When a vanadium-for-Ta substitution (3-fold site) in Ta<sub>3</sub>AlC<sub>2</sub> MAX phase (1 in 24) is calculated with r²SCAN+SOC, the density of electronic states g(E) within roughly 0.4 eV on either side of the Fermi level is 0.200 states/eV per atom. When a Ca-for-Y substitution (site 2 of 3) in Mg<sub>4</sub>Y<sub>5</sub>Zn [P4/mmm] (20% Ca) is calculated with WC, the density of electronic states g(E) within roughly 0.4 eV on either side of the Fermi level is 0.980 states/eV per atom. We ran r2SCAN on Au<sub>3</sub>Zn<sub>13</sub> [Amm2] (remark: doubtful) and found that its density of electronic states g(E) within roughly 0.4 eV on either side of the Fermi level is 0.259 states/eV per atom. We ran PBEsol on a Cu-for-Nb substitution in Nb<sub>3</sub>Te<sub>4</sub> [P6<sub>3</sub>/m] (1 in 12) and found that its density of electronic states g(E) within roughly 0.4 eV on either side of the Fermi level is 0.445 states/eV per atom. When NbWIr<sub>2</sub> [Pmmm] is calculated with MS1, the density of electronic states g(E) within roughly 0.4 eV on either side of the Fermi level is 0.687 states/eV per atom. When Ta<sub>4</sub>Nb<sub>4</sub>AsP<sub>7</sub> [Cm] is calculated with PBEsol, the density of electronic states g(E) within roughly 0.4 eV on either side of the Fermi level is 0.208 states/eV per atom. We ran r2SCAN on an Al-for-Co substitution (5-fold site) in YCo<sub>2</sub>Ge<sub>2</sub> [Cmme] (1 in 12) and found that its density of electronic states g(E) within roughly 0.4 eV on either side of the Fermi level is 0.603 states/eV per atom. We ran BEEF-vdW on Au substituting for Mo in Mo2C [P-31m] (5.56% Au) and found that its density of electronic states g(E) within roughly 0.4 eV on either side of the Fermi level is 0.616 states/eV per atom. We ran r2SCAN on an Au-for-Co substitution in TaCoNiSi<sub>3</sub> [R3m] (1 in 4) (remark: doubtful: the average over energy may be far from the value at the Fermi level itself, and can even change the other way) and found that its density of electronic states g(E) within roughly 0.4 eV on either side of the Fermi level is 0.301 states/eV per atom. When YNi4Cd [F-43m] is calculated with BEEF-vdW, the density of electronic states g(E) within roughly 0.4 eV on either side of the Fermi level is 0.931 states/eV per atom. When L12 TiPt<sub>3</sub> [Pm-3m] is calculated with HSE06, the density of electronic states g(E) within roughly 0.4 eV on either side of the Fermi level is 0.355 states/eV per atom. We ran r²SCAN+SOC on Ca<sub>2</sub>Pt<sub>4</sub>AuSn<sub>3</sub> [C222] and found that its density of electronic states g(E) within roughly 0.4 eV on either side of the Fermi level is 0.413 states/eV per atom. When the neutral Te vacancy (site 2 of 2) in La<sub>8</sub>Ge<sub>3</sub>AsTe<sub>4</sub> [R-3m] (32-atom cell) is calculated with r²SCAN+rVV10, the density of electronic states g(E) within roughly 0.4 eV on either side of the Fermi level is 0.365 states/eV per atom. We ran r2SCAN on a Pt-for-Fe substitution in Heusler MnFe<sub>2</sub>Si (1 in 16) (remark: doubtful) and found that its density of electronic states g(E) within roughly 0.4 eV on either side of the Fermi level is 0.714 states/eV per atom, its spin polarisation near the Fermi level is 85.11 %, its total magnetic moment per cell is 26.01 Bohr magnetons and its maximum spin magnetic moment on a single atom is 2.897 Bohr magnetons. When an O-for-C substitution (next to 3 Nb and 3 Ti) in TiNb<sub>3</sub>C<sub>2</sub>N<sub>2</sub> [R3m] (1 in 8) is calculated with r2SCAN, the density of electronic states g(E) within roughly 0.4 eV on either side of the Fermi level is 0.326 states/eV per atom. When a Ti-for-Ta substitution in TaW<sub>7</sub> [P-4m2] (1 in 4) is calculated with PBEsol, the density of electronic states g(E) within roughly 0.4 eV on either side of the Fermi level is 0.549 states/eV per atom. We ran r2SCAN on Ni substituting for Pt in BaPtP2 [P2/m] (1 in 8) and found that its density of electronic states g(E) within roughly 0.4 eV on either side of the Fermi level is 0.127 states/eV per atom. We ran HSE06 on a neutral Au vacancy in Ba2AgAuSb2 [P-6m2] (24-atom cell) and found that its density of electronic states g(E) within roughly 0.4 eV on either side of the Fermi level is 0.171 states/eV per atom. When V15W [Cmmm] is calculated with HSE06, the density of electronic states g(E) within roughly 0.4 eV on either side of the Fermi level is 1.208 states/eV per atom. When Au<sub>2</sub>Al [Cmc2<sub>1</sub>] is calculated with AM05, the density of electronic states g(E) within roughly 0.4 eV on either side of the Fermi level is 0.192 states/eV per atom. We ran r2SCAN on a W-for-Zr substitution in dizirconium silicide [I4/mcm] (1 in 16) and found that its density of electronic states g(E) within roughly 0.4 eV on either side of the Fermi level is 0.469 states/eV per atom. When BaSr3Cu2 [C2/m] is calculated with r2SCAN, the density of electronic states g(E) within roughly 0.4 eV on either side of the Fermi level is 0.855 states/eV per atom. When a Cr-for-Mo substitution in A15 Mo<sub>3</sub>Sn (1 in 24) is calculated with r2SCAN, the density of electronic states g(E) within roughly 0.4 eV on either side of the Fermi level is 0.571 states/eV per atom. When ZrMoSi<sub>4</sub>C<sub>6</sub> [Pmm2] is calculated with LDA, the density of electronic states g(E) within roughly 0.4 eV on either side of the Fermi level is 0.199 states/eV per atom.